Relaxed structures from a DFT study of N on As's site at the As core of the perfect 60° dislocation in GaAs (F-43m)

They can include metastable forms and reference structures, such as a clean host or a free molecule. Learned potentials proposed many of the starting structures, and made any amorphous part.

The defect in the dipole's cell (As287Ga288N, charge +2), relaxed in r2SCAN:
576
Lattice="18.9511 -19.7375 -0.8986 22.6495 19.7375 0.508 0 0 16.0337" pbc="T T T"
As 24.824 -0.432 -0.227
As 23.009 -3.71 0.008
Ga 18.296 -2.882 -0.022
Ga 25.32 -2.872 0.013
Ga 23.184 -6.176 0.139
As 16.042 -3.749 0.053
As 20.64 -16.859 0.211
Ga 23.022 -16.028 0.204
As 23.19 -13.562 0.237
As 25.61 -10.282 0.231
Ga 20.931 -9.454 0.223
As 20.873 -6.991 0.16
As 27.961 -6.925 0.206
Ga 16.262 -6.186 0.216
As 30.339 -3.438 0.19
Ga 16.117 -16.033 0.267
As 16.273 -13.578 0.331
Ga 25.557 -12.774 0.252
Ga 18.579 -12.741 0.267
As 18.624 -10.284 0.27
Ga 27.957 -9.446 0.271
Ga 30.303 -5.997 0.273
Ga 14.066 -9.48 0.387
As 14.012 -7.061 0.399
Ga 11.639 -3.026 0.429
As 11.131 -0.651 0.357
As 11.761 -10.233 0.483
Ga 32.881 -2.74 0.495
Ga 9.49 -6.358 0.624
As 9.451 -3.983 0.621
As 7.171 -7.04 0.716
As 40.427 -0.432 0.666
As 33.503 -0.316 0.74
Ga 35.91 0.45 0.695
Ga 5.271 -2.86 0.82
As 36.454 2.877 0.84
Ga 34.431 7.088 0.948
Ga 8.165 0.257 1.008
Ga 1.196 0.443 1.048
Ga 32.138 3.98 1.008
As 5.73 -0.443 1.052
As 8.828 2.695 1.113
As 29.902 3.118 1.149
As 32.128 6.37 1.063
Ga 27.563 7.08 1.245
Ga 29.813 10.294 1.168
Ga 11.353 3.44 1.264
As 11.315 5.992 1.251
Ga 13.651 6.918 1.328
As 13.659 9.44 1.276
As 27.523 9.5 1.259
Ga 16.003 10.269 1.35
Ga 22.981 10.285 1.349
Ga 25.349 13.596 1.334
Ga 25.449 3.743 1.419
As 18.407 6.152 1.41
As 25.314 6.189 1.357
Ga 20.714 6.983 1.405
As 20.675 9.447 1.376
As 23.043 12.744 1.378
As 16.068 12.759 1.355
Ga 18.428 13.559 1.397
As 25.578 16.045 1.39
As 14.444 -0.536 1.549
As 16.253 2.835 1.467
As 23.211 2.858 1.51
Ga 18.557 3.686 1.496
As 18.63 16.026 1.461
Ga 21.005 16.865 1.467
Ga 16.676 0.389 1.671
Ga 23.621 0.417 1.734
As 21.359 -0.441 1.75
As 28.275 -0.358 1.775
As 19.493 -3.715 2.009
Ga 21.779 -2.885 1.977
As 26.602 -3.66 2.062
Ga 14.917 -2.922 2.064
Ga 28.95 -2.774 2.121
Ga 30.268 0.907 2.066
Ga 19.532 -16.023 2.222
Ga 22.041 -12.738 2.242
As 22.094 -10.271 2.23
Ga 24.428 -9.462 2.226
As 17.415 -7.006 2.223
As 24.391 -6.983 2.16
Ga 19.697 -6.17 2.154
Ga 26.719 -6.142 2.186
As 17.194 -16.88 2.262
As 19.708 -13.564 2.266
Ga 15.177 -12.725 2.346
As 29.121 -10.327 2.294
Ga 17.48 -9.455 2.274
As 31.48 -6.891 2.308
As 15.195 -10.291 2.379
Ga 12.871 -6.262 2.416
As 12.735 -3.851 2.414
Ga 10.637 -9.509 2.538
Ga 33.858 -6.124 2.455
As 34.023 -3.636 2.508
As 10.613 -7.113 2.606
Ga 36.461 -2.859 2.573
Ga 6.084 -6.211 2.745
Ga 8.474 -3.097 2.734
As 36.969 -0.422 2.691
Ga 39.351 0.422 2.678
As 6.177 -3.782 2.843
Ga 32.57 0.734 2.786
Ga 35.453 3.813 2.855
As 35.527 6.24 2.935
As 2.288 -0.415 3.038
As 33.168 3.092 2.983
As 9.055 -0.736 3.077
Ga 4.667 0.426 3.063
As 5.207 2.853 3.1
Ga 7.66 3.588 3.119
Ga 30.994 7.123 3.092
As 30.963 9.523 3.148
Ga 28.762 3.907 3.172
As 7.765 6.087 3.154
As 28.716 6.314 3.232
Ga 10.141 6.88 3.234
As 12.668 2.704 3.312
As 24.114 9.456 3.349
Ga 12.49 10.314 3.259
Ga 26.395 10.307 3.279
As 26.434 12.742 3.326
Ga 13.15 0.241 3.435
As 26.598 2.912 3.43
Ga 14.988 3.636 3.427
As 14.88 6.121 3.357
As 21.882 6.158 3.416
Ga 17.207 6.965 3.4
Ga 24.162 7.006 3.364
As 17.184 9.444 3.362
Ga 19.513 10.265 3.38
As 19.583 12.734 3.397
Ga 21.914 13.567 3.39
As 22.137 16.026 3.45
Ga 24.485 16.887 3.416
As 19.765 2.855 3.526
Ga 22.042 3.7 3.499
As 17.895 -0.444 3.722
Ga 20.16 0.408 3.716
Ga 27.045 0.494 3.728
As 24.821 -0.435 3.781
As 23.001 -3.71 4.015
Ga 18.326 -2.88 4.001
Ga 25.315 -2.875 4.02
Ga 23.182 -6.176 4.146
As 16.082 -3.748 4.092
As 20.646 -16.865 4.217
Ga 23.028 -16.036 4.211
As 23.192 -13.569 4.244
As 25.612 -10.293 4.238
Ga 20.927 -9.454 4.23
As 20.871 -6.99 4.168
As 27.96 -6.928 4.214
Ga 16.267 -6.189 4.23
As 30.339 -3.44 4.197
Ga 16.113 -16.032 4.276
As 16.269 -13.577 4.34
Ga 25.562 -12.79 4.258
Ga 18.575 -12.738 4.274
As 18.619 -10.28 4.276
Ga 27.957 -9.45 4.28
Ga 30.303 -5.998 4.281
Ga 14.067 -9.476 4.398
As 14.01 -7.053 4.404
Ga 11.636 -3.013 4.436
As 11.134 -0.641 4.385
As 11.78 -10.277 4.525
Ga 32.88 -2.739 4.503
Ga 9.476 -6.358 4.634
As 7.165 -7.048 4.734
As 9.459 -3.979 4.747
As 40.437 -0.433 4.671
As 33.5 -0.313 4.749
Ga 35.907 0.459 4.703
As 36.447 2.89 4.848
Ga 5.194 -2.856 4.878
Ga 32.136 3.975 5.018
Ga 34.441 7.056 4.972
As 5.72 -0.444 5.076
Ga 8.143 0.32 5.069
Ga 1.209 0.435 5.051
As 8.825 2.73 5.143
As 32.129 6.363 5.074
As 29.902 3.111 5.159
Ga 29.815 10.284 5.174
Ga 11.358 3.446 5.278
As 11.316 5.996 5.261
Ga 13.652 6.919 5.338
Ga 27.562 7.077 5.253
As 13.661 9.441 5.285
As 27.523 9.497 5.268
Ga 25.343 13.589 5.347
Ga 25.448 3.74 5.428
As 18.404 6.15 5.419
As 25.313 6.186 5.366
Ga 20.711 6.98 5.415
As 20.671 9.444 5.386
Ga 16.005 10.27 5.358
Ga 22.975 10.282 5.36
As 23.038 12.74 5.388
As 16.072 12.761 5.363
Ga 18.433 13.56 5.404
As 25.528 16.041 5.426
As 16.25 2.833 5.476
As 23.21 2.856 5.52
Ga 18.554 3.683 5.505
As 18.648 16.026 5.466
Ga 21.033 16.863 5.47
As 14.441 -0.539 5.56
Ga 16.674 0.387 5.681
Ga 23.621 0.416 5.744
As 21.36 -0.442 5.761
As 28.274 -0.361 5.783
As 19.5 -3.714 6.034
Ga 21.786 -2.885 5.993
As 26.601 -3.661 6.068
Ga 14.916 -2.924 6.083
Ga 28.95 -2.776 6.129
Ga 30.268 0.902 6.078
Ga 19.533 -16.025 6.225
Ga 22.041 -12.739 6.246
As 22.094 -10.272 6.235
Ga 24.428 -9.463 6.229
As 17.418 -7.007 6.237
As 24.39 -6.984 6.166
Ga 19.699 -6.171 6.165
Ga 26.719 -6.143 6.192
As 17.195 -16.881 6.267
As 19.708 -13.565 6.27
As 29.121 -10.33 6.304
Ga 17.481 -9.456 6.287
As 31.48 -6.892 6.316
Ga 15.176 -12.723 6.358
As 15.195 -10.288 6.391
Ga 12.87 -6.257 6.423
As 12.727 -3.847 6.429
Ga 33.858 -6.124 6.461
As 34.024 -3.637 6.512
Ga 10.637 -9.506 6.555
As 10.61 -7.11 6.615
Ga 36.463 -2.858 6.571
As 36.971 -0.422 6.692
Ga 39.353 0.421 6.681
Ga 6.083 -6.212 6.766
Ga 8.47 -3.097 6.842
Ga 32.57 0.733 6.799
As 6.173 -3.783 6.867
Ga 35.453 3.81 6.876
As 33.167 3.092 6.995
As 35.529 6.237 6.968
As 9.055 -0.734 7.104
As 2.281 -0.415 7.055
Ga 4.657 0.427 7.081
As 5.204 2.853 7.116
Ga 30.996 7.122 7.101
Ga 7.657 3.588 7.154
Ga 28.764 3.906 7.181
As 7.764 6.087 7.175
As 28.717 6.313 7.24
Ga 10.141 6.875 7.247
As 30.964 9.522 7.158
As 12.664 2.699 7.325
Ga 12.489 10.312 7.269
Ga 26.395 10.306 7.288
As 26.433 12.741 7.339
Ga 13.141 0.234 7.443
As 26.6 2.911 7.439
Ga 14.984 3.632 7.438
As 14.877 6.117 7.366
As 21.881 6.156 7.425
Ga 17.205 6.963 7.41
Ga 24.161 7.005 7.374
As 17.182 9.442 7.372
As 24.113 9.455 7.358
Ga 19.511 10.264 7.39
As 19.58 12.732 7.407
Ga 21.911 13.566 7.402
As 19.762 2.852 7.536
Ga 22.04 3.699 7.508
As 22.132 16.025 7.475
Ga 24.477 16.886 7.461
As 17.889 -0.446 7.733
Ga 20.156 0.405 7.726
Ga 27.046 0.494 7.736
As 24.823 -0.436 7.79
As 23.01 -3.712 8.025
Ga 18.309 -2.882 8.018
Ga 25.321 -2.875 8.029
As 16.057 -3.749 8.123
As 20.641 -16.86 8.225
Ga 23.022 -16.029 8.22
As 25.61 -10.282 8.245
Ga 20.931 -9.455 8.237
As 20.874 -6.992 8.177
As 27.961 -6.926 8.222
Ga 16.266 -6.188 8.241
Ga 23.185 -6.178 8.154
As 30.34 -3.439 8.205
Ga 16.118 -16.034 8.283
As 16.274 -13.579 8.347
As 23.19 -13.563 8.252
Ga 25.557 -12.775 8.266
Ga 18.579 -12.742 8.281
As 18.624 -10.284 8.284
Ga 27.957 -9.447 8.287
Ga 30.303 -5.997 8.289
Ga 14.064 -9.472 8.409
As 14.009 -7.052 8.411
As 11.135 -0.647 8.412
Ga 11.625 -3.028 8.465
Ga 32.882 -2.74 8.509
As 11.766 -10.239 8.562
As 7.173 -7.042 8.749
Ga 9.49 -6.345 8.651
As 40.429 -0.433 8.679
Ga 35.912 0.449 8.709
As 33.504 -0.316 8.756
As 9.447 -3.973 8.86
Ga 5.253 -2.865 8.928
As 36.454 2.876 8.856
Ga 32.138 3.981 9.03
Ga 34.434 7.085 8.995
As 5.709 -0.444 9.096
Ga 8.133 0.269 9.107
Ga 1.198 0.441 9.061
As 32.129 6.37 9.086
As 8.819 2.693 9.173
As 29.902 3.12 9.171
Ga 29.816 10.292 9.181
Ga 11.348 3.422 9.297
As 11.313 5.981 9.273
Ga 13.647 6.911 9.348
Ga 27.564 7.08 9.261
As 13.657 9.435 9.294
As 27.525 9.499 9.277
Ga 25.45 3.742 9.436
As 18.403 6.147 9.428
As 25.315 6.188 9.375
Ga 20.71 6.979 9.424
As 20.672 9.444 9.395
Ga 16.001 10.266 9.367
Ga 22.978 10.282 9.37
As 23.038 12.742 9.399
As 16.067 12.757 9.371
Ga 18.427 13.558 9.412
Ga 25.344 13.593 9.359
As 16.245 2.825 9.486
As 23.212 2.857 9.528
Ga 18.55 3.68 9.515
As 18.631 16.025 9.473
As 25.565 16.042 9.458
Ga 21.006 16.864 9.478
As 14.428 -0.546 9.571
Ga 16.664 0.378 9.691
As 21.363 -0.442 9.768
As 28.276 -0.357 9.792
Ga 23.623 0.417 9.752
As 19.506 -3.716 10.038
Ga 21.79 -2.885 9.999
As 26.604 -3.659 10.078
Ga 14.868 -2.927 10.119
Ga 28.953 -2.773 10.137
Ga 30.27 0.908 10.083
Ga 19.532 -16.023 10.237
As 22.095 -10.27 10.245
Ga 24.428 -9.459 10.24
As 17.419 -7.012 10.243
As 24.392 -6.981 10.176
Ga 19.7 -6.172 10.173
Ga 26.72 -6.141 10.201
As 17.195 -16.882 10.276
As 19.709 -13.564 10.28
Ga 22.041 -12.736 10.256
As 29.12 -10.326 10.311
Ga 17.486 -9.459 10.292
As 31.479 -6.891 10.324
Ga 15.181 -12.725 10.364
As 15.2 -10.291 10.395
Ga 12.863 -6.248 10.422
Ga 33.857 -6.125 10.47
As 12.666 -3.848 10.489
As 34.021 -3.638 10.522
Ga 10.621 -9.437 10.598
Ga 36.457 -2.86 10.584
As 10.585 -7.019 10.683
As 36.97 -0.426 10.704
Ga 39.35 0.421 10.692
Ga 6.069 -6.221 10.78
Ga 32.571 0.731 10.804
As 6.229 -3.804 10.928
Ga 35.457 3.802 10.878
As 33.169 3.09 11.002
As 35.535 6.227 10.966
Ga 8.574 -3.227 11.101
As 2.269 -0.412 11.062
Ga 4.645 0.435 11.096
As 5.199 2.861 11.124
Ga 31 7.135 11.112
As 9.014 -0.806 11.161
Ga 7.648 3.61 11.152
Ga 28.764 3.917 11.192
As 7.76 6.102 11.177
As 30.969 9.538 11.167
As 12.646 2.656 11.342
As 28.722 6.326 11.251
Ga 10.14 6.881 11.251
Ga 12.489 10.313 11.276
Ga 26.398 10.305 11.299
As 26.425 12.738 11.349
As 26.602 2.918 11.448
Ga 14.969 3.608 11.447
As 14.87 6.1 11.374
As 21.883 6.158 11.434
Ga 17.198 6.954 11.417
Ga 24.163 7.007 11.383
As 17.177 9.435 11.38
As 24.117 9.456 11.369
Ga 19.506 10.26 11.398
As 19.574 12.729 11.414
Ga 21.903 13.565 11.409
Ga 13.113 0.176 11.469
As 19.765 2.854 11.543
Ga 22.042 3.701 11.516
As 22.11 16.025 11.474
Ga 24.445 16.891 11.451
As 17.896 -0.447 11.737
Ga 20.16 0.407 11.731
Ga 27.048 0.499 11.745
As 24.825 -0.432 11.798
As 23.01 -3.709 12.034
Ga 18.321 -2.88 12.018
Ga 25.322 -2.872 12.038
As 16.079 -3.759 12.108
As 20.64 -16.859 12.235
Ga 23.02 -16.026 12.23
Ga 20.931 -9.454 12.247
As 20.875 -6.992 12.186
As 27.961 -6.925 12.231
Ga 16.263 -6.198 12.246
Ga 23.185 -6.175 12.164
As 30.339 -3.438 12.214
Ga 16.117 -16.034 12.292
As 23.189 -13.56 12.261
Ga 25.556 -12.774 12.276
Ga 18.58 -12.74 12.291
As 18.625 -10.283 12.293
As 25.61 -10.281 12.255
Ga 27.957 -9.446 12.296
Ga 30.303 -5.997 12.297
As 16.275 -13.579 12.355
Ga 14.073 -9.471 12.412
As 14.005 -7.053 12.414
As 11.096 -0.732 12.428
As 11.783 -10.265 12.541
Ga 11.336 -3.164 12.51
Ga 32.88 -2.74 12.519
As 7.245 -6.95 12.75
Ga 9.487 -5.948 12.663
N 9.488 -3.958 12.716
As 40.426 -0.433 12.689
Ga 35.91 0.45 12.719
As 33.502 -0.316 12.765
Ga 5.162 -2.867 12.903
As 36.454 2.877 12.865
Ga 32.139 3.977 13.035
Ga 34.439 7.064 12.988
As 5.7 -0.447 13.098
Ga 8.126 0.339 13.105
Ga 1.194 0.442 13.071
As 32.13 6.366 13.091
As 8.819 2.742 13.163
As 29.903 3.116 13.177
Ga 29.869 10.359 13.19
Ga 11.352 3.444 13.298
As 11.314 5.994 13.278
Ga 27.582 7.115 13.27
As 13.659 9.439 13.301
As 27.566 9.545 13.284
Ga 25.456 3.757 13.444
As 18.403 6.147 13.435
As 25.331 6.208 13.382
Ga 13.65 6.916 13.353
Ga 20.709 6.98 13.431
As 20.669 9.443 13.403
Ga 16.002 10.268 13.374
Ga 22.973 10.281 13.377
As 23.029 12.739 13.406
As 16.067 12.758 13.38
Ga 18.427 13.557 13.421
Ga 25.332 13.589 13.366
As 25.503 16.04 13.448
As 16.249 2.826 13.492
As 23.219 2.867 13.536
Ga 18.552 3.681 13.521
As 18.63 16.024 13.484
Ga 21.006 16.865 13.489
As 14.439 -0.541 13.57
Ga 16.673 0.38 13.693
As 21.365 -0.437 13.776
As 28.275 -0.358 13.801
Ga 23.625 0.424 13.76
As 19.506 -3.714 14.044
Ga 21.789 -2.881 14.008
As 26.604 -3.659 14.087
Ga 14.851 -2.932 14.053
Ga 28.952 -2.774 14.147
Ga 30.269 0.906 14.094
Ga 19.532 -16.022 14.246
Ga 24.428 -9.459 14.249
As 24.391 -6.981 14.185
Ga 19.7 -6.17 14.18
Ga 26.72 -6.141 14.21
As 17.195 -16.881 14.286
As 19.709 -13.564 14.29
Ga 22.041 -12.736 14.266
As 22.095 -10.27 14.255
As 29.12 -10.325 14.319
Ga 17.486 -9.458 14.303
As 17.419 -7.011 14.252
As 31.479 -6.891 14.333
Ga 15.18 -12.724 14.371
As 15.2 -10.29 14.403
Ga 12.871 -6.281 14.449
As 12.665 -3.88 14.411
Ga 10.611 -9.439 14.524
Ga 33.857 -6.125 14.479
As 34.021 -3.638 14.531
Ga 8.656 -3.25 14.458
As 10.574 -7.019 14.571
Ga 36.457 -2.86 14.594
As 36.97 -0.425 14.714
Ga 39.35 0.421 14.703
Ga 6.083 -6.198 14.76
As 6.288 -3.78 14.806
Ga 32.571 0.732 14.813
Ga 35.457 3.803 14.887
As 9.086 -0.833 15.036
As 33.169 3.091 15.01
As 35.535 6.228 14.972
As 2.267 -0.411 15.072
Ga 4.642 0.435 15.093
As 5.199 2.861 15.13
Ga 30.998 7.132 15.114
Ga 7.65 3.613 15.162
Ga 28.764 3.915 15.195
As 7.76 6.104 15.188
As 30.964 9.535 15.175
As 12.671 2.701 15.338
As 28.72 6.324 15.257
Ga 10.14 6.883 15.261
Ga 12.489 10.314 15.284
Ga 26.404 10.314 15.3
As 26.438 12.748 15.35
As 14.879 6.119 15.382
As 21.885 6.16 15.44
Ga 17.206 6.964 15.425
Ga 24.165 7.011 15.388
As 17.181 9.442 15.388
As 24.121 9.461 15.371
Ga 19.509 10.264 15.406
As 19.576 12.732 15.424
Ga 21.905 13.566 15.419
Ga 13.149 0.234 15.457
As 26.601 2.917 15.454
Ga 14.989 3.634 15.452
Ga 22.042 3.703 15.523
As 22.108 16.026 15.489
Ga 24.442 16.892 15.467
As 19.765 2.855 15.55
As 17.892 -0.444 15.745
Ga 20.157 0.407 15.739
Ga 27.047 0.498 15.753
